Simulation summary

With r²SCAN, we obtain for BaIn(BF₄)F₂ (P1) a highest linear electro-optical (Pockels) coefficient of 5.86 pm/V, a maximum electro-optic figure of merit n³r of 24.0 pm/V and a highest n³r normalized by the relative permittivity in the field direction of 3.14 pm/V. Calculations on ordered LiTa₀.₁₂₅Nb₀.₈₇₅O₃ (R3) with r²SCAN yield a highest linear electro-optical (Pockels) coefficient of 26.8 pm/V, a maximum electro-optic figure of merit n³r of 281 pm/V and a highest n³r normalized by the relative permittivity in the field direction of 10.7 pm/V.